| Compound | Space group | Case | Method | Work function [eV] |
|---|---|---|---|---|
| Sc5ZrN6 | C2/m | (010) surface, 14.3 Å film | LDA | 2.73 |
| Zn4Rh2Y (001) | P42/mnm | 10.3 Å thin film | LDA | 4.10 |
| Al4PtSi (10-10) | R-3m | 6.1 Å thin film | N12 | 4.08 |
| Cu2GdSi2 (100) | I4/mmm | 5.9 Å thin film | r2SCAN | 4.35 |
| PdPt2Ta (001) | Pmmn | 14.5 Å thin film | r2SCAN | 5.12 |
| Ag2PtMg6 (10-10) | P-3m1 | 12.2 Å thin film | r2SCAN | 3.76 |
| ZnHfMg (100) | P4/nmm | 9.6 Å thin film | r2SCAN | 3.53 |
| Mg5In2Sn2 | - | (001) film, about 12 Å thick (on the ordered crystal's own axes) | HISS | 3.69 |